{"formula": "TiTaSb", "sg": "I4/mmm, tetragonal", "xc": "r2SCAN+SOC", "density of states within about 0.2 eV of the Fermi energy [states/eV per atom]": 0.554}
{"formula": "Ba3LaO4 (010) surface", "sg": "Pmn21, orthorhombic", "case": "7.6 Å film", "xc": "DFT (r2SCAN)", "density of states within about 0.2 eV of the Fermi energy [states/eV per atom]": 0.278}
{"formula": "Ti6Ru5Ir (001) surface", "sg": "Immm, orthorhombic", "case": "6.5 Å film", "xc": "HISS", "density of states within about 0.2 eV of the Fermi energy [states/eV per atom]": 0.533}
{"formula": "SrMgAg (100) surface", "sg": "P4/nmm, tetragonal", "case": "9.1 Å film", "xc": "r2SCAN+SOC", "density of states within about 0.2 eV of the Fermi energy [states/eV per atom]": 0.533}
{"formula": "Ti5Ni3 (110) surface", "sg": "P4/mmm, tetragonal", "case": "10.5 Å film", "xc": "hybrid DFT (HSE06)", "density of states within about 0.2 eV of the Fermi energy [states/eV per atom]": 0.641}
{"formula": "Pd3Zn2Al2 (0001) surface", "sg": "R-3m, rhombohedral", "case": "13.6 Å film", "xc": "optB86b-vdW", "density of states within about 0.2 eV of the Fermi energy [states/eV per atom]": 0.355}
{"formula": "ordered Ta0.5Nb2.5W (100) surface", "sg": "I4/mmm, tetragonal", "case": "4.6 Å film", "xc": "HISS", "density of states within about 0.2 eV of the Fermi energy [states/eV per atom]": 1.112}
{"formula": "RuNi2Cu2 (11-20) surface", "sg": "R-3m, rhombohedral", "case": "8.9 Å film", "xc": "DFT (r2SCAN)", "density of states within about 0.2 eV of the Fermi energy [states/eV per atom]": 1.044}
{"formula": "HfTiSi", "sg": "P4/nmm, tetragonal", "xc": "HSEsol+SOC", "density of states within about 0.2 eV of the Fermi energy [states/eV per atom]": 0.646}
{"formula": "Ru2PtCuAl2", "sg": "Cmmm", "xc": "DFT (PBEsol)", "density of states within about 0.2 eV of the Fermi energy [states/eV per atom]": 0.882, "GH [GPa]": 97.71, "polycrystalline Young's modulus (Hill) [GPa]": 255.9, "ν_VRH": 0.310, "polycrystalline P-wave velocity [km s⁻¹]": 5.721, "polycrystalline transverse sound velocity [km s⁻¹]": 3.004}
{"formula": "ScAu8Ag2 (100) surface", "sg": "C2/m, monoclinic", "case": "21.4 Å film", "xc": "hybrid DFT (HSE06)", "density of states within about 0.2 eV of the Fermi energy [states/eV per atom]": 0.233}
{"formula": "CoCu6", "sg": "R-3m, rhombohedral", "xc": "DFT (PBEsol)", "density of states within about 0.2 eV of the Fermi energy [states/eV per atom]": 0.493, "spin polarization around the Fermi energy [%]": -35.61, "GH [GPa]": 67.33, "polycrystalline Young's modulus (Hill) [GPa]": 179.3, "elastic constant C11 [GPa]": 297.4, "elastic constant C12 [GPa]": 133.3}
{"formula": "HfIrCuAl", "sg": "F-43m", "case": "(110) surface, 8.8 Å film", "xc": "hybrid DFT (HSE06)", "density of states within about 0.2 eV of the Fermi energy [states/eV per atom]": 0.448}
{"formula": "V5Se2S2", "sg": "C2/m, monoclinic", "xc": "DFT (r2SCAN)", "density of states within about 0.2 eV of the Fermi energy [states/eV per atom]": 0.645}
{"formula": "InTeS2 (11-20) surface", "sg": "R-3m, rhombohedral", "case": "3.8 Å film", "xc": "DFT (r2SCAN)", "remark": "doubtful: the k-points may have missed a band edge, or a crossing of bands", "density of states within about 0.2 eV of the Fermi energy [states/eV per atom]": 0.115}
{"formula": "Sc4Zr5 (110) surface", "sg": "I4/mmm, tetragonal", "case": "6.7 Å film", "xc": "DFT-LDA", "density of states within about 0.2 eV of the Fermi energy [states/eV per atom]": 1.841}
{"formula": "Gd2AgZn", "sg": "P4/mmm", "xc": "BEEF-vdW", "density of states within about 0.2 eV of the Fermi energy [states/eV per atom]": 0.927, "mean Fermi velocity ⟨vF⟩ [10⁵ m/s]": 2.638, "spin polarization around the Fermi energy [%]": -3.79, "largest on-site spin moment [μB]": 6.869}
{"formula": "Pd5Se (100) surface", "sg": "C2/m, monoclinic", "case": "11.5 Å film", "xc": "OFR2", "density of states within about 0.2 eV of the Fermi energy [states/eV per atom]": 0.850}
{"formula": "NbCuTe2 (001) surface", "sg": "P21/m, monoclinic", "case": "20.6 Å film", "xc": "DFT (PBEsol)", "density of states within about 0.2 eV of the Fermi energy [states/eV per atom]": 0.299}
{"formula": "CaPd2NiGa4", "sg": "R-3m, rhombohedral", "xc": "DFT (r2SCAN)", "density of states within about 0.2 eV of the Fermi energy [states/eV per atom]": 0.335}
{"formula": "Ag2Cu3Al8 (110) surface", "sg": "Cmmm, orthorhombic", "case": "6.8 Å film", "xc": "DFT (PBEsol)", "remark": "doubtful", "density of states within about 0.2 eV of the Fermi energy [states/eV per atom]": 0.385}
{"formula": "trigonal BaSi2 (11-20) surface", "sg": "P-3m1, trigonal", "case": "10.1 Å film", "xc": "DFT (r2SCAN)", "density of states within about 0.2 eV of the Fermi energy [states/eV per atom]": 0.270}
{"formula": "CrMnAl2", "sg": "P4mm, tetragonal", "xc": "vdW-DF", "density of states within about 0.2 eV of the Fermi energy [states/eV per atom]": 0.379, "mean Fermi velocity ⟨vF⟩ [10⁵ m/s]": 2.863}
{"formula": "ordered Sn0.5Si2Ge1.5C", "sg": "Imm2, orthorhombic", "xc": "DFT (PBEsol)", "remark": "doubtful", "density of states within about 0.2 eV of the Fermi energy [states/eV per atom]": 0.153}
{"formula": "Ti2Co2In (101) surface", "sg": "P4/mbm, tetragonal", "case": "10.7 Å film", "xc": "DFT (r2SCAN)", "density of states within about 0.2 eV of the Fermi energy [states/eV per atom]": 0.789}
{"formula": "Ba2Al (010) surface", "sg": "C2/m, monoclinic", "case": "9.1 Å film", "xc": "DFT (PBEsol)", "density of states within about 0.2 eV of the Fermi energy [states/eV per atom]": 1.128}
{"formula": "MoPd2Au2", "sg": "P-3m1, trigonal", "xc": "DFT (r2SCAN)", "density of states within about 0.2 eV of the Fermi energy [states/eV per atom]": 0.728}
{"formula": "Ru2NiCuAl4", "sg": "I4mm", "case": "(100) surface, 8.0 Å film", "xc": "HSE12s", "density of states within about 0.2 eV of the Fermi energy [states/eV per atom]": 0.367}
{"formula": "Co2Pd3Ni (11-20) surface", "sg": "P3m1, trigonal", "case": "6.6 Å film", "xc": "DFT (PBEsol)", "density of states within about 0.2 eV of the Fermi energy [states/eV per atom]": 1.434, "spin polarization around the Fermi energy [%]": -53.09, "largest on-site spin moment [μB]": 2.002}
{"formula": "Mg3Y3Rh2Zn (10-10) surface", "sg": "P-62m, hexagonal", "case": "6.4 Å film", "xc": "DFT (PBEsol)", "remark": "doubtful", "density of states within about 0.2 eV of the Fermi energy [states/eV per atom]": 0.732}
{"formula": "Y2FeIrGa4 (110) surface", "sg": "Amm2, orthorhombic", "case": "8.9 Å film", "xc": "DFT (PBEsol)", "remark": "not the ground state", "density of states within about 0.2 eV of the Fermi energy [states/eV per atom]": 0.775, "spin polarization around the Fermi energy [%]": -25.54, "largest on-site spin moment [μB]": 2.182}
{"formula": "Hf2TaSi2", "case": "slab cut parallel to the (100) plane, about 14 Å thick (on the ordered crystal's own axes), with Ti for the outermost Hf", "xc": "DFT (r2SCAN)", "density of states within about 0.2 eV of the Fermi energy [states/eV per atom]": 0.526, "spin polarization around the Fermi energy [%]": 5.70, "largest on-site spin moment [μB]": 0.495}